We ran LAK on r2SCAN geometries on an O atom (of a hydroxyl; neighbours Ga at 1.85 Å (which has 4 O), Zn at 1.97 Å (4 O); H at 0.984 Å; 0.98 Å from the defect) at interstitial H (charge +1; as a hydroxyl; nearest metals Ga at 2.4 Å, Zn at 2.5 Å, Ga at 2.6 Å, Zn at 3.1 Å and Zn at 3.1 Å) in a-Ga-Zn-O (cation ratio Ga:Zn = 1:1) (remark: such values missed their lab check; a learned potential made the glass; includes a lasting rearrangement of the glass; the sign means little, as η is near 1) and found that its oxygen-17 quadrupolar coupling C_Q is -6.24 MHz and its EFG tensor asymmetry is 0.84.

We ran r²SCAN on an O atom (bonded to 2 Ga and 1 Zn; 3.08 Å from the defect) at an O vacancy with one H 3.8 Å away (charge -1; as H on metal; the missing O was bonded to 3 Ga; the metals nearest to the vacant site are Ga at 1.4 Å, In at 2.1 Å, Zn at 2.4 Å, Ga at 3.3 Å and Ga at 3.4 Å) in amorphous mixed oxide of indium, gallium and zinc in the atomic proportions 1:3:2 (remark: such values missed their lab check; a learned potential made the glass; metals trap two of the electrons, and in HSE06 such forms are almost never as stable as charge +1) and found that its oxygen-17 quadrupolar coupling C_Q is 6.17 MHz and its EFG tensor asymmetry is 0.22.